Simulation summary

Ti4AlSiC2 (P-6m2), neutral Ti vacancy (site 1 of 2), 32-atom cell
functional: HISS
density of states within about 0.4 eV of the Fermi energy: 0.297 states/eV per atom

Pt$_4$Si$_3$Sr$_2$ (C2)
functional: PBEsol
density of states within about 0.4 eV of the Fermi energy: 0.521 states/eV per atom

Hf$_6$NiTe$_2$ (P31m), Vac$_{Hf}$ (q = 0) (11-fold site), 27-site supercell
functional: HISS
density of states within about 0.4 eV of the Fermi energy: 0.453 states/eV per atom

CoGeSc$_2$Si (C2/m)
functional: MACE-MPA-0 (machine-learned potential)
volume per atom: 16.5 Å^3/atom